First-principles data

* tetragonal intermetallic CoNiCu in I4mm, no. 107: PBEsol+SOC net spin moment 0.72 μ_B/atom
* Pt2Si3 in P63/mmc: LAK volume 16.1 Å³ per atom
* CsBaHgBi in F-43m, on the lattice of RbBaHgBi: DFT-PBEsol electron band mass 0.14 m0
* tetragonal gold gallium telluride Au₃GaTe₄ in I4̄2m, no. 121: DFT (r2SCAN) ΔEf -0.13 eV per atom